r²SCAN predicts that an O vacancy with added H near the interface of monoclinic HfO2(001) on amorphous SiO2 (5.9 Å inside the m-HfO2 layer, measured from interface 1) (remark: one site in one model; a metastable level in HSE06; the same calculation in HSE06 missed its lab check) has a transition level above valence band of monoclinic HfO2 (+1/0) of 4.41 eV.